According to r2SCAN+U, the Ru 3d5/2 XPS peak of Ba4MnRuO8 (Cmmm, No. 65) has a binding energy relative to the valence band maximum of 282.77 eV. According to HSE06, the As 3d5/2 core level of Ag3AsS4 (Pmn21) has a binding energy relative to the valence band maximum of 42.32 eV.